We ran r²SCAN on Ca12Al14O33 in I-4 and found that its net spin moment is 0.00 μB/atom.